| crystal | symmetry | case | theory | result | experiment |
|---|---|---|---|---|---|
| In2PAs | P-4m2 | - | PET-OMAD-S (machine-learned potential) | shear modulus (Hill average) 27.65 GPa; Young's modulus (Hill average) 71.62 GPa; elastic constant C11 102.1 GPa; elastic constant C12 26.18 GPa; elastic constant C13 46.44 GPa; elastic constant C33 81.72 GPa | - |
| Cs2KAc3Te6 | C2/m | - | PET-MAD-S 1.6 (machine-learned potential) | shear modulus (Hill average) 14.46 GPa; Young's modulus (Hill average) 35.81 GPa; highest zone-centre vibration of the computed cell 111.8 cm⁻¹; energy of mixing from CsAcTe2 and KAcTe2 in the R-3m structure 9.639 meV/atom; Poisson's ratio (Hill average) 0.239; longitudinal speed of sound in a polycrystal 2.764 km/s | - |
| Zr3Pd2PtZn3In3 | Imm2 | - | PET-OMAD-S (machine-learned potential) | shear modulus (Hill average) 28.59 GPa; Young's modulus (Hill average) 79.64 GPa; highest zone-centre vibration of the computed cell 204.1 cm⁻¹; energy of mixing from ZrPtZnIn and ZrPdZnIn in the F-43m structure -2.063 meV/atom; Poisson's ratio (Hill average) 0.393; longitudinal speed of sound in a polycrystal 4.088 km/s | - |
| CdPb₆STe₆ | #160 | - | MACE-MPA-0 (machine-learned potential) | shear modulus (Hill average) 16.99 GPa; Young's modulus (Hill average) 44.70 GPa; elastic constant C11 60.11 GPa; elastic constant C12 30.15 GPa; elastic constant C13 30.57 GPa; elastic constant C33 59.83 GPa | - |
| PbCdNa₂ | #216 | - | PET-OMAD-S (machine-learned potential) | shear modulus (Hill average) 10.59 GPa; Young's modulus (Hill average) 27.95 GPa; elastic constant C11 31.32 GPa; elastic constant C12 23.02 GPa; elastic constant C44 19.44 GPa; Poisson's ratio (Hill average) 0.319 | - |
| V₂Sr₂O₇ | #12 | - | PET-MAD-S 1.6 (machine-learned potential) | shear modulus (Hill average) 24.35 GPa; Young's modulus (Hill average) 65.02 GPa; Poisson's ratio (Hill average) 0.335; longitudinal speed of sound in a polycrystal 5.240 km/s; transverse speed of sound in a polycrystal 2.611 km/s; elastic Debye temperature 343.0 K | - |
| AlNiRuTi | #99 | - | PET-OMAD-S (machine-learned potential) | shear modulus (Hill average) 91.84 GPa; Young's modulus (Hill average) 235.8 GPa; elastic constant C11 299.3 GPa; elastic constant C12 134.5 GPa; elastic constant C13 109.3 GPa; elastic constant C33 330.6 GPa | - |
| t-ZrO₂ | - | pressurized to 5 GPa | r2SCAN | shear modulus (Hill average) 90.37 GPa; Young's modulus (Hill average) 237.7 GPa; elastic constant C11 410.5 GPa; elastic constant C12 245.2 GPa; elastic constant C13 79.83 GPa | ZrO2 (baddeleyite, P21/c) at ambient pressure: shear modulus 97 GPa; ZrO2 (tetragonal (Y-TZP), P42/nmc) at ambient pressure: Young's modulus 200 GPa (ceramic, yttria-stabilised) |
| NbVB2 | Amm2 | - | MACE-MPA-0 (machine-learned potential) | shear modulus (Hill average) 184.5 GPa; Young's modulus (Hill average) 459.4 GPa; Poisson's ratio (Hill average) 0.245; longitudinal speed of sound in a polycrystal 9.090 km/s; transverse speed of sound in a polycrystal 5.284 km/s; elastic Debye temperature 799.8 K | - |
| Ga₂In₃Sb₃Te₃ | #25 | - | PBEsol | shear modulus (Hill average) 15.47 GPa; Young's modulus (Hill average) 39.22 GPa; highest zone-centre vibration of the computed cell 210.4 cm⁻¹; energy of mixing from Ga5Sb3Te3 and In5Sb3Te3 in the Pmm2 structure 4.142 meV/atom; Poisson's ratio (Hill average) 0.267; longitudinal speed of sound in a polycrystal 2.954 km/s | - |
| TaNb3As2P2 | Cm | - | PBEsol | shear modulus (Hill average) 105.2 GPa; Young's modulus (Hill average) 266.9 GPa; highest zone-centre vibration of the computed cell 396.8 cm⁻¹; energy of mixing from Nb2AsP and Ta2AsP in the Cm structure -0.528 meV/atom; Poisson's ratio (Hill average) 0.269; longitudinal speed of sound in a polycrystal 6.239 km/s | - |
| Al₂Ag₄Y₅Gd | #139 | - | SevenNet-0 (machine-learned potential) | shear modulus (Hill average) 15.34 GPa; Young's modulus (Hill average) 42.58 GPa; highest zone-centre vibration of the computed cell 209.4 cm⁻¹; energy of mixing from Y3Ag2Al and Gd3Ag2Al in the P4/mmm structure 2.662 meV/atom; Poisson's ratio (Hill average) 0.388; longitudinal speed of sound in a polycrystal 3.682 km/s | - |
| Ag₂SrBaP₂ | #164 | - | PBEsol | shear modulus (Hill average) 38.25 GPa; Young's modulus (Hill average) 95.04 GPa; elastic constant C11 136.8 GPa; elastic constant C12 43.42 GPa; elastic constant C13 34.28 GPa; elastic constant C33 78.51 GPa | - |
| Cd₂HgS₂Se | #119 | - | PBEsol | shear modulus (Hill average) 16.19 GPa; Young's modulus (Hill average) 44.42 GPa; elastic constant C11 86.02 GPa; elastic constant C12 36.45 GPa; elastic constant C13 51.60 GPa | - |
| Rb3At2IBr3Cl3 | Cm | - | PBEsol | shear modulus (Hill average) 3.65 GPa; Young's modulus (Hill average) 9.80 GPa; Poisson's ratio (Hill average) 0.342; longitudinal speed of sound in a polycrystal 1.844 km/s; transverse speed of sound in a polycrystal 0.904 km/s | - |
| Sn₂GeSi | #25 | - | HSE06 | shear modulus (Hill average) 38.91 GPa; Young's modulus (Hill average) 95.60 GPa; Poisson's ratio (Hill average) 0.229; Vickers hardness (empirical estimate) 5.875 GPa; longitudinal speed of sound in a polycrystal 4.680 km/s; transverse speed of sound in a polycrystal 2.776 km/s | - |
| NbTa₂B₆ | #191 | - | SevenNet-0 (machine-learned potential) | shear modulus (Hill average) 94.32 GPa; Young's modulus (Hill average) 256.0 GPa; elastic constant C11 479.9 GPa; elastic constant C12 261.9 GPa; elastic constant C13 198.9 GPa; elastic constant C33 426.9 GPa | - |
| Ga3AlAs3Bi | R3m | - | PET-MAD-S 1.6 (machine-learned potential) | shear modulus (Hill average) 34.76 GPa; Young's modulus (Hill average) 86.84 GPa; elastic constant C11 107.6 GPa; elastic constant C12 35.04 GPa; elastic constant C13 28.56 GPa; elastic constant C33 119.9 GPa | - |
| Ni₂CoPtSi₂ | #99 | - | HSE06 | shear modulus (Hill average) 75.64 GPa; Young's modulus (Hill average) 204.5 GPa; elastic constant C11 280.8 GPa; elastic constant C12 210.3 GPa; elastic constant C13 172.8 GPa; elastic constant C33 407.6 GPa | - |
| Ge₃SeS₅ | #156 | - | rVV10 | shear modulus (Hill average) 19.74 GPa; Young's modulus (Hill average) 50.86 GPa; elastic constant C11 122.1 GPa; elastic constant C12 46.29 GPa; elastic constant C13 16.44 GPa; elastic constant C33 35.52 GPa | - |
| AuSeO₃ | #2 | - | rVV10 | shear modulus (Hill average) 11.24 GPa; Young's modulus (Hill average) 29.66 GPa; Poisson's ratio (Hill average) 0.320 | - |
| Ga₃BN₂P₂ | #115 | - | PET-OMAD-S (machine-learned potential) | shear modulus (Hill average) 77.46 GPa; Young's modulus (Hill average) 196.1 GPa; elastic constant C11 232.8 GPa; elastic constant C12 72.50 GPa; elastic constant C13 106.6 GPa; elastic constant C33 220.8 GPa | - |
| PtCuPS2 | Cmc21 | - | PET-OMat-S (machine-learned potential) | shear modulus (Hill average) 52.87 GPa; Young's modulus (Hill average) 137.1 GPa; Poisson's ratio (Hill average) 0.297; longitudinal speed of sound in a polycrystal 5.130 km/s; transverse speed of sound in a polycrystal 2.757 km/s; elastic Debye temperature 357.2 K | - |
| Li₂Na₂Cl₃Br | #123 | - | MACE-MPA-0+D3(BJ) (machine-learned potential) | shear modulus (Hill average) 19.23 GPa; Young's modulus (Hill average) 47.41 GPa; highest zone-centre vibration of the computed cell 239.8 cm⁻¹; Poisson's ratio (Hill average) 0.233; longitudinal speed of sound in a polycrystal 4.652 km/s; transverse speed of sound in a polycrystal 2.745 km/s | - |